| formula | space group | case | theory | remark | highest optical phonon frequency at Γ [1/cm] |
|---|---|---|---|---|---|
| CuNiAl | P3m1 | - | EAM (force field) | without LO-TO splitting | 300 |
| Sr$_2$FeCuP$_2$ | P$\bar{6}$m2 | - | DFT (PBEsol) | not the ground state; without LO-TO splitting | 338 |
| Hf$_2$RuGe | P2$_1$/m | - | DFT (PBEsol) | without LO-TO splitting | 220 |
| C$_{14}$H$_{10}$P$_4$ | P$\bar{1}$ | - | rVV10 | without LO-TO splitting | 3094 |
| Ta$_2$NbB$_4$ | Immm | - | PET-OMat-S (machine-learned potential) | without LO-TO splitting | 753 |
| Ni$_3$Cu$_7$ | Cm | - | EAM (force field) | without LO-TO splitting | 281 |
| RaMnTeO$_6$ | P312 | - | DFT (PBEsol) | without LO-TO splitting | 667 |
| C$_{12}$H$_{11}$Cl$_3$CoN$_6$ | P$\bar{1}$ | at 0.5 GPa | SevenNet-0+D3(BJ) (machine-learned potential) | without LO-TO splitting | 3234 |
| TaW4Co4 | I4/mmm | - | DFT (PBEsol) | without LO-TO splitting | 220 |
| MnCr$_5$ | Cmmm | - | SevenNet-l3i5 (machine-learned potential) | without LO-TO splitting | 324 |
| ZrRu$_5$Si$_4$ | P4/mmm | - | MACE-MPA-0 (machine-learned potential) | without LO-TO splitting | 409 |
| EuAgTeF | P4/nmm | - | DFT (PBEsol) | without LO-TO splitting | 246 |
| HfTaNbN$_3$ | P3m1 | - | PET-OMat-S (machine-learned potential) | without LO-TO splitting | 531 |
| C$_6$H$_{17}$SbN$_2$O$_5$ | P$\bar{1}$ | - | MACE-MPA-0+D3(BJ) (machine-learned potential) | without LO-TO splitting | 3249 |
| CaLa$_2$O$_4$ | Fd$\bar{3}$m | - | MACE-MPA-0 (machine-learned potential) | without LO-TO splitting | 447 |
| KFeHf$_2$O$_6$ | Amm2 | - | PET-OMat-S (machine-learned potential) | not the ground state; without LO-TO splitting | 804 |
| CdZnSeTe | R3m | - | DFT (r2SCAN) | without LO-TO splitting | 182 |
| Sc6PSb5 | C2/m | - | PET-MAD-S 1.6 (machine-learned potential) | without LO-TO splitting | 263 |
| V5CrFe4 | P4/mmm | - | rVV10 | without LO-TO splitting | 329 |
| CaInAlF$_6$ | P312 | - | DFT (PBEsol) | without LO-TO splitting | 554 |
| BaPdLiGa | R3m | - | SevenNet-0 (machine-learned potential) | without LO-TO splitting | 321 |
| LaRhP | P6$_3$/mmc | - | DFT (PBEsol) | without LO-TO splitting | 332 |
| KSbBr$_4$ | C2/m | - | PBEsol+D3 | without LO-TO splitting | 186 |
| InBr | Cmcm | -3% (010) biaxial strain | DFT (PBEsol) | without LO-TO splitting | 95 |
| HfCrIr$_6$ | P4/mmm | - | MACE-MPA-0 (machine-learned potential) | without LO-TO splitting | 191 |
| Ir$_3$Te$_2$ | R32 | - | PET-OMat-S (machine-learned potential) | without LO-TO splitting | 189 |
| Ba$_5$LiZn$_4$ | P4/mmm | - | DFT (PBEsol) | without LO-TO splitting | 210 |
| AgIn$_3$P$_2$Te$_2$ | P$\bar{4}$m2 | - | DFT (PBEsol) | without LO-TO splitting | 301 |
| InGaAlAs3 | P3m1 | - | DFT (r2SCAN) | without LO-TO splitting | 361 |
| SrMoSe$_3$ | Pm$\bar{3}$m | - | DFT (PBEsol) | without LO-TO splitting | 242 |
| CdHg2S2Se | R3m | - | vdW-DF-cx | without LO-TO splitting | 288 |
| NiAgAs | F$\bar{4}$3m | - | optB88-vdW | without LO-TO splitting | 213 |